{"compound": "amorphous SiO2 network", "system": "one Cl2 molecule", "method": "rev-vdW-DF2 on r2SCAN+rVV10 geometries", "remark": "not checked against measurements; a learned potential made the glass", "median activation energy of permeability for 5 model cells (peak of the lowest-barrier path across the glass, gas-phase reference) [eV]": 1.37, "median diffusion activation energy E_D (5 cells, maximum along the most favourable pathway through the glass, measured from the most stable site) [eV]": 1.85}